First-principles data

Mn4GaAl (Cmmm) was studied in r²SCAN, where its density of states N(E) averaged over approximately EF ± 0.2 eV equals 0.993 states/eV per atom.
Within r2SCAN+SOC, VMoN (P4/nmm) (on the lattice of TaMoN) is found to have a density of states N(E) averaged over approximately EF ± 0.2 eV of 0.616 states/eV per atom.
SrCaMgGa (F-43m) was studied in HSE, where its density of states N(E) averaged over approximately EF ± 0.2 eV equals 0.464 states/eV per atom, its Fermi velocity averaged over the Fermi surface equals 7.103 10⁵ m/s, its modulus of rigidity (Hill average) equals 18.88 GPa, its Hill Young's modulus EH equals 46.23 GPa, its elastic stiffness constant C11 equals 41.36 GPa and its elastic stiffness constant C12 equals 21.24 GPa.
SnPtS4 (P2/m) was studied in DFT-LDA, where its density of states N(E) averaged over approximately EF ± 0.2 eV equals 0.138 states/eV per atom.